formula & space group & case & functional & remark & result \\
\hline
the gas-phase dissociative ionization e⁻ + Ru(EtCp)Et(CO) → Ru(EtCp)Et + CO⁺ + 2 e⁻ & - & - & ωB97M-V//ωB97X-D3(BJ) & not checked against measurements & thermochemical onset at 0 K 16.25 eV \\
Ca2N & R-3m & - & PBEsol + Boltzmann transport with electron-phonon scattering & the same calculation in r2SCAN missed its lab check; without dispersion, so weakly bound layers or chains may lie too far apart & phonon-limited electrical resistivity along a at 295 K 7.46 μΩ·cm; c-axis phonon-limited resistivity at 295 K 118 μΩ·cm; resistivity due to phonon scattering at T = 295 K (1/σ_avg, with σ averaged over directions) 10.8 μΩ·cm; EMFP at 295 K (ρλ product / phonon-limited resistivity) 26.6 nm \\
amorphous InGaZnO4 of low density (5.24 g/cm³) & - & O atom (bonded to 3 In and 1 Zn; to 2 In and 1 Zn without the defect; 3.87 Å from the defect) at interstitial H (charge -1; as a hydroxyl; nearest metals In at 2.5 Å, In at 2.7 Å, Zn at 2.8 Å, In at 2.8 Å and In at 3.1 Å) & LAK on r2SCAN geometries & such values missed their lab check; a learned potential made the glass; metals trap two of the electrons, and in HSE06 such forms are almost never as stable as charge +1; includes a lasting rearrangement of the glass & ¹⁷O quadrupolar coupling constant C_Q -1.68 MHz \\
cuprite Cu2O & - & Co in an interstitial position, best-case growth conditions for incorporation, μ_Co = -1.34 eV with the elemental standard state as zero & r2SCAN with HSE06 band edges & a lower state may be missing; not checked against measurements & E_f(q = +1, E_F = E_VBM) 2.50 eV; defect formation enthalpy with the Fermi energy at midgap 3.52 eV \\
H5La2 & I41/amd, No. 141 & r2SCAN-relaxed structure & PBEsol + Boltzmann transport with a constant mean free path & not checked against measurements & three-axis-averaged transverse orbital Δρ/ρ(0) at Bℓ = 100 T nm (ℓ the mean free path) 1.4 %; three-axis-averaged transverse orbital Δρ/ρ(0) at Bℓ = 1000 T nm (ℓ the mean free path) 37 %; orbital contribution to the longitudinal magnetoresistance at Bλ = 100 T nm, averaged over x, y and z 0.30 %; orbital contribution to the longitudinal magnetoresistance at Bλ = 1000 T nm, averaged over x, y and z 8.3 % \\
reaction MoO2Br2(g) + 3/2 Si2H6(g) → Mo(s) + SiBr2(g) + 2 SiO(g) + 9/2 H2(g) & - & - & ωB97M-V with measured sublimation enthalpies & this method missed its lab check & ΔH_r at 298 K 1.05 eV \\
bare ruthenium(0001) & - & methoxo(methyl)bis(methylcyclopentadienyl)hafnium adsorbed on a full inhibitor layer of butanal (bound by butanal → C4H7O* + ½ H2; 3.8 per nm²), 1.57 nm² surface unit cell & r2SCAN+rVV10 & - & minimum interatomic distance between H of the adsorbed molecule and O of the inhibitor layer 2.27 Å; height of the precursor's Hf relative to the undisturbed layer's topmost non-H atom 2.3 Å; net molecular charge in the adsorbed state (Bader partitioning) 0.00 e \\
hydrogenated amorphous Si network (H12Si108) in which 10% of the atoms are H & - & reaction Si-H + H2 → Si-H + H2 of one molecule with one Si-H bond, at one 1.5 Å bond picked for a low transition state, with the attacked Si bonded to 1 H and 3 Si, and the leaving H to 1 Si & r2SCAN on r2SCAN+rVV10 geometries & not checked against measurements; a learned potential made the glass; some cells of the glass have a lower form & insertion energy of the intact molecule from the gas phase to a site beside the bond in the empty glass 1.35 eV \\
interstitial hydrogen near the interface between amorphous HfO2 and the underlying amorphous InGaZn4O7 & - & host a-HfO2, depth from interface 1: 2.7 Å, bonded neighbors: 1 O at q = +1, 1 Ga and 1 Zn at q = -1 & HSE06 & one site in one model; this method missed its lab check & isotropic 1H hyperfine splitting constant of the atom bearing the most spin density, in the 0 charge state 1333.8 MHz \\
Al4Ca & I4/mmm, No. 139 & Ca monovacancy & r2SCAN + dilute-defect thermodynamics & this method missed its lab check on diffusion in compounds & Arrhenius formation energy at 300 °C at exact stoichiometry 0.64 eV; Arrhenius formation energy at 300 °C in Al-rich material (0.2 at.% excess Al) -0.13 eV; Arrhenius formation energy at 300 °C in Ca-rich material (0.2 at.% excess Ca) 2.91 eV \\
t-Hf0.5Zr0.5O2:Sm (P42/nmc) with 12.5% Sm on the cation sublattice and 3.12% charge-compensating V_O on the O sublattice & - & cell and ions relaxed to zero stress, single Hf14Zr14Sm4O62 SQS cell & LDA & not checked against measurements; the tetragonal cell is distorted, and is tetragonal only on average; nearer to cubic than to tetragonal & direction-averaged optical permittivity 5.27 \\
gas-phase dissociation NEtMe⁻ → MeN=CH2 + CH3⁻ & - & parent molecule: ethylmethylaminyl radical & ωB97M-V//ωB97X-D3(BJ) & not checked against measurements & dissociation energy at 0 K 1.55 eV \\